Simulation summary

We ran r2SCAN on the recoil ejection of ZnCl from the surface of reconstructed a-InGaZnO4 surface with OH, where Cl has displaced OH at 6.9 per square nanometre (kick along the outward normal to the group ZnCl as a whole with ligands that it shared with its neighbours, which has 3 Zn-O, 1 Zn-Cl and 2 Cl-Zn bonds to the surface and whose Zn lies 1.70 Å below the highest atom, 1.16 nm² cell at 0 K) (remark: a learned potential made the glass) and found that its avg. Bader charge (bonded Cl neighbors, pre-kick) is -0.62 e, its avg. Bader charge (bonded O neighbors, pre-kick) is -1.24 e and its avg. Bader charge (bonded Zn neighbors, pre-kick) is 1.27 e.